Computed values

Within GGA-PBEsol, TiC on nitride planes Al·Al·Al·Al·Al·Al·Al·Al·Al·Al·Al·Al·Al on GaN at −2.4% strain, In in channel plane 2 (remark: planes in order from the GaN) is found to have a sheet carrier density of 16.4 10¹²/cm², an average barrier height of 2.34 eV, a smallest buckling of any nitride plane of 0.60 Å, a depth of the two-dimensional electron gas of 3.63 Å and a sub-band separation of 1.06 eV.
the Sc/AlN/GaN heterostructure with a 14-monolayer barrier and In in plane 4 of the channel under −1.4% strain was studied in LDA (remark: planes in order from the GaN), where its sheet carrier density equals 45.9 10¹²/cm², its average barrier height equals 1.40 eV, its smallest buckling of any nitride plane equals 0.56 Å, its depth of the two-dimensional electron gas equals 7.40 Å and its sub-band separation equals 1.04 eV.